{"compound": "bare Rh(111)", "system": "surface Rh atom (bonded to 9 Rh, and to Cl of the adsorbate; level with the adsorbate-free surface's top heavy atom; one of 3 alike) beside reacted HCl (split into Cl (on Rh) and H (on Rh)), coverage 1.01 per nm²", "method": "r²SCAN on r²SCAN+rVV10 geometries", "remark": "other products may be lower", "ground-state q_Bader(Rh) [e]": 0.06, "net Bader charge of the core-ionized rhodium atom, core-hole charge included [e]": -0.06}